DFT results

| compound | space group | case | theory | remark | result |
|---|---|---|---|---|---|
| clean Co(0001) | - | ordered monolayer of the phosphonic acid C18H39O3P (R-PO(OH)2 → RPO3* + H2, R = octadecyl), 4.76 molecules per nm², 1 per cell | rev-vdW-DF2 | this kind of calculation missed its lab check; such changes were mostly too negative | ΔWF upon coating -1.86 eV |
| θ-Al2O3 | C2/m | Mg on Al's site next to Mg on Al's site, charge 0, spin 1, on the Al site with 6 O at a mean 1.93 Å and the Al site with 6 O at a mean 1.93 Å, about Ci symmetry, nucleus: O with 2 Al at 1.75 to 1.92 Å and 2 Mg at 2.01 to 2.06 Å, 2.83 Å from the atom with the most spin, mean of 2 alike | PBEsol on HSE06 geometries | - | ¹⁷O hyperfine coupling (Axx + Ayy + Azz)/3 -0.94 MHz; axial component of the ¹⁷O hyperfine tensor, (A∥ − A_iso)/2 -3.62 MHz; ¹⁷O quadrupole coupling constant -1.86 MHz; ∫(ρ↑ − ρ↓) dV over the atom's Voronoi cell 0.046 electrons |
| CH2CHCCH adsorbed on the (131) surface of C54-phase TiSi2 with mixed Si/Ti termination (lattice parameters a < b < c) | - | - | detailed balance with unit sticking on rev-vdW-DF2 | this method missed its lab check on binding energies | log10(k_des/s⁻¹) at 200 °C -18.4; log10(k_des/s⁻¹) at 300 °C -11.8; log10(k_des/s⁻¹) at 400 °C -7.3 |
| rutile stannic oxide | No. 136 | point defect Cr(Sn), net spin 2 μB at charge 0 and 3 μB at charge -1 | DD-r2SCAN | such values missed their lab check | E_rel (q = 0, from the q = -1 geometry) 0.88 eV; Huang-Rhys parameter for charge state 0, from the relaxed geometry of charge state -1 13; effective phonon energy ħΩ in charge state 0, along the 0/-1 configuration coordinate 66 meV; E_rel (q = -1, from the q = 0 geometry) 0.91 eV; Huang-Rhys parameter for charge state -1, from the relaxed geometry of charge state 0 13; effective phonon energy ħΩ in charge state -1, along the 0/-1 configuration coordinate 66 meV |
| γ-polytype InSe (R3m) where Br occupies 2% of the Se sites, dopant density 3.4 × 10²⁰ cm⁻³ | - | bulk layered crystal, periodic array of neutral dopants, site beside 3 In (in its layer's upper half, along z), at the undoped r2SCAN+rVV10 lattice, site symmetry 3m, no spin-orbit coupling | TASK on r2SCAN+rVV10 geometries | not checked against measurements | theoretical band gap Eg of the undoped host 1.487 eV |
| (111) surface of copper, initially bare, with 9.1 oxygen atoms added per square nanometer | - | recoil ejection of Cu from the surface, kick along the outward normal to the Cu atom, which has 6 Cu-Cu and 2 Cu-O bonds to the surface and lies 0.75 Å below the highest atom, 0.66 nm² cell at 0 K | r2SCAN molecular dynamics | this method missed its lab check on differences between elements' cohesive energies; may be off, as the trajectory didn't conserve energy well; from the kinematics of one elastic head-on hit from behind, so not a sputtering threshold | minimum He ion energy needed to transfer the threshold recoil energy 34.1 eV; minimum Ne ion energy needed to transfer the threshold recoil energy 10.4 eV; minimum Ar ion energy needed to transfer the threshold recoil energy 8.03 eV; minimum Kr ion energy needed to transfer the threshold recoil energy 7.76 eV; minimum Xe ion energy needed to transfer the threshold recoil energy 8.66 eV; threshold electron energy for knock-on ejection 186 keV |
| Zr3Al | No. 221 | (O(i) + V(Al)) complex | LAK + defect scattering theory | not checked against measurements | residual resistivity increase per at.% of defects, dilute limit 17.1 μΩ cm per at.% |
| monoclinic zirconium oxide | No. 14 | (Cl(O) + Ta(Zr)) complex, charge +1, spin 1/2, on the O site with 3 Zr at a mean 2.09 Å, about C1 symmetry, nucleus: Zr with 7 O at 2.05 to 2.26 Å, 3.49 Å from the atom with the most spin | hybrid DFT (HSE06) | not checked against measurements | e²qQ/h (⁹¹Zr) -22.1 MHz; electric field gradient asymmetry parameter 0.49 |